DFT results

HISS run on Ru6GaGe (P-6m2) (remark: doubtful: the cell and its end members may not have kept one structure) finished: alloy formation enthalpy from the P63/mmc parent compounds Ru3Ge and Ru3Ga = -0.053 meV atom⁻¹